{"compound": "zinc-blende GaAs", "space_group": "F-43m", "system": "Mn on Ga's site, charge 0, spin 2, about C3v symmetry, nucleus: As with 3 Ga at 2.43 to 2.44 Å and 1 Mn at 2.50 Å, 2.5 Å from the atom with the most spin, mean of 3 alike", "method": "PBEsol on HSE06 geometries", "quadrupole coupling eQVzz/h of ⁷⁵As [MHz]": -73.4, "net spin on the atom (in its Voronoi cell) [electrons]": 0.012}